First-principles data

With r2SCAN, we obtain for Hf4Co2Al5 [P2/m] a N(EF) of 0.36 per eV per atom.

Calculations on CaY2Se3 [Immm] with r2SCAN yield a N(EF) of 0.38 per eV per atom.